First-principles data

CoP4O12 [P-1, no. 2]
functional: r²SCAN+U
shear modulus: 22.1 GPa
modulus of elasticity in tension: 43.9 GPa
Poisson ratio: -0.01
volumetric mass density: 2.72 g/cm^3
hydrostatic bulk modulus: 12.4 GPa
universal elastic anisotropy (A_U): 4.0

Ag3P11 [Cm, no. 8]
functional: r²SCAN
stiffness matrix element C46: 0.6 GPa

Cs4TlBr5 [I4, no. 79]
functional: r²SCAN+rVV10
stiffness matrix element C16: -7.0 GPa

ordered Ba0.5Sr0.5Pt [P-6m2, no. 187]
functional: r²SCAN
interband part of Im ε(ω) at a photon energy of 3 eV: 7.4
interband part of Im ε(ω) at a photon energy of 5 eV: 7.8